reaction Ir(EtCp)(cod)* + O* → Ir(cyclo[CCH2CH2CHCHCH2CH2CH])(EtCp)* + OH* on Ir(211), cod: 1,5-cyclooctadiene by harmonic transition-state theory on rev-vdW-DF2 (remark: this method missed its lab check on barriers; an adsorbate's ring lies on the surface, and has nearly left its metal; the barrier may be far too high, as the path may not begin at the reactant's lowest pose) -> log10 k_fwd (s⁻¹ per site, unit coverages) at 200 °C 4.2, log10 k_fwd (s⁻¹ per site, unit coverages) at 300 °C 5.7, log10 k_fwd (s⁻¹ per site, unit coverages) at 400 °C 6.8, log10 kb (s⁻¹ per site, unit coverages) at 300 °C -6.4
Mo(PF3)5* → Mo(PF3)4* + PF3* on Si-terminated Mo5Si3(110) by harmonic transition-state theory on rev-vdW-DF2 (remark: this method missed its lab check on barriers) -> log10 kf(200 °C) in s⁻¹ 7.5, log10 kf(300 °C) in s⁻¹ 8.5, log10 kf(400 °C) in s⁻¹ 9.1, log10 kb (s⁻¹ per site, unit coverages) at 300 °C -3.5
reaction Mo(CH2CHCH2)Cp(CO)2* → MoCp(CO)2* + CH2CHCH2* on Mo(110) precovered with 11.4 O per nm², 1.75 nm² surface supercell by harmonic transition-state theory on r2SCAN+rVV10//rev-vdW-DF2 (remark: the same calculation in rev-vdW-DF2 missed its lab check on clean surfaces' barriers; the layer rearranges into a higher form than its reference, and a lower one may exist; the layer has a lower arrangement that the search missed; may be too fast, as any rise to the separated fragments isn't counted) -> log10 kf(200 °C) in s⁻¹ 8.1, log10 kf(300 °C) in s⁻¹ 8.8, log10 kf(400 °C) in s⁻¹ 9.3
reaction WOF4* + Si* → WOF3* + SiF* on Si-terminated tetragonal WSi2(112) precovered with 12.9 O per nm², 1.24 nm² surface supercell by harmonic transition-state theory on r2SCAN+rVV10//rev-vdW-DF2 (remark: the same calculation in rev-vdW-DF2 missed its lab check on clean surfaces' barriers; the surface itself rearranges; it may split as it lands; the layer rearranges into a higher form than its reference, and a lower one may exist; the barrier may be too high, as the path starts above the reactants' lowest state; may include a further rebuilding of the surface) -> log10 k_fwd (s⁻¹ per site, unit coverages) at 200 °C -16.5, log10 k_fwd (s⁻¹ per site, unit coverages) at 300 °C -11.3, log10 k_fwd (s⁻¹ per site, unit coverages) at 400 °C -7.7
reaction TiCl4* → TiCl3* + Cl* on Al-terminated γ-TiAl(110) precovered with 3.7 CH3CH(CH2)CH3 per nm², 1.37 nm² surface supercell by harmonic transition-state theory on rev-vdW-DF2 (remark: this method missed its lab check on clean surfaces' barriers; the layer rearranges into a higher form than its reference, and a lower one may exist; the barrier may be too high, as the path starts above the reactants' lowest state; the surface itself rearranges; may include a further rebuilding of the surface; may be too fast, as any rise to the separated fragments isn't counted) -> log10 kf(200 °C) in s⁻¹ 9.7, log10 kf(300 °C) in s⁻¹ 10.4, log10 kf(400 °C) in s⁻¹ 10.9
reaction Si2Cl6* → SiCl2SiCl3* + Cl* on Si-terminated tetragonal MoSi2(112) precovered with 3.0 (Cp) per nm², 1.65 nm² surface supercell by harmonic transition-state theory on RPBE//rev-vdW-DF2 (remark: the layer rearranges into a higher form than its reference, and a lower one may exist; the search may have missed a lower arrangement of the layer; may be too fast, as any rise to the separated fragments isn't counted; the reactant is unbound in this method, so this means little) -> log10 kf(200 °C) in s⁻¹ -3.5, log10 kf(300 °C) in s⁻¹ -0.6, log10 kf(400 °C) in s⁻¹ 1.4
reaction Ni(CO)* → Ni* + CO* on Ni-terminated δ-Ni2Si(100) (axes b < a < c) precovered with 5.7 CO per nm², 1.05 nm² surface supercell by harmonic transition-state theory on RPBE//rev-vdW-DF2 (remark: the surface itself rearranges; no saddle, and the path may rise further; may be too fast, as any rise to the separated fragments isn't counted) -> log10 kf(200 °C) in s⁻¹ 2.5, log10 kf(300 °C) in s⁻¹ 4.2, log10 kf(400 °C) in s⁻¹ 5.3
cyclo[CCCHCHCH]* → CCHCHCHC* on Pt(111) by harmonic transition-state theory on RPBE//rev-vdW-DF2 -> log10 kf(200 °C) in s⁻¹ 8.9, log10 kf(300 °C) in s⁻¹ 9.7, log10 kf(400 °C) in s⁻¹ 10.2, 300 °C reverse rate constant, log10(k/s⁻¹) -1.4
reaction W(CH3C(CH2)(CH3)N)((CH3)3CN)(N(CH3)2)2* → W((CH3)3CN)(N(CH3)2)2* + CH3C(CH2)(CH3)N* on W(110) by harmonic transition-state theory on optB88-vdW//rev-vdW-DF2 (remark: the same calculation in rev-vdW-DF2 missed its lab check on barriers; the barrier may be far too high, as the top wasn't joined to the reactant; no saddle, as the path falls straight to the products) -> log10 kf(200 °C) in s⁻¹ 4.9, log10 kf(300 °C) in s⁻¹ 6.3, log10 kf(400 °C) in s⁻¹ 7.4, log10 kb (s⁻¹ per site, unit coverages) at 300 °C -5.0
loss of the cyclic C(CHCH3)CHCHCHCH ligand from adsorbed Ru(cyclo-C(CHCH3)CHCHCHCH) to the Ru(0001) surface, leaving Ru* by harmonic transition-state theory on r2SCAN+rVV10//rev-vdW-DF2 (remark: the same calculation in rev-vdW-DF2 missed its lab check on barriers; an adsorbate's ring lies on the surface, and has nearly left its metal; the barrier may be too low, as DFT didn't follow the whole path) -> log10 kf(200 °C) in s⁻¹ 8.0, log10 kf(300 °C) in s⁻¹ 8.9, log10 kf(400 °C) in s⁻¹ 9.5
the reaction SiF4* → SiF3* + F* on Ru/Si-terminated CsCl-type RuSi(110) precovered with 12.3 F per nm², 0.97 nm² cell by harmonic transition-state theory on r2SCAN+rVV10//rev-vdW-DF2 (remark: the same calculation in rev-vdW-DF2 missed its lab check on clean surfaces' barriers; the surface itself rearranges; the layer rearranges into a lower form than its reference; an adsorbed state may be short-lived; the layer has a lower arrangement that the search missed; counts from the reactant's rearranged layer; may include a further rebuilding of the surface) -> log10 kf(200 °C) in s⁻¹ -10.3, log10 kf(300 °C) in s⁻¹ -6.5, log10 kf(400 °C) in s⁻¹ -3.8
reaction Si2Cl6* → 2 SiCl3* on Si-terminated NbSi2(10-12) precovered with 5.2 Br per nm², 1.53 nm² surface supercell by harmonic transition-state theory on RPBE//rev-vdW-DF2 (remark: the surface itself rearranges; the barrier may be too low, as DFT didn't follow the whole path; may be too fast, as any rise to the separated fragments isn't counted; the reactant is unbound in this method, so this means little) -> log10 kf(200 °C) in s⁻¹ -8.8, log10 kf(300 °C) in s⁻¹ -5.1, log10 kf(400 °C) in s⁻¹ -2.5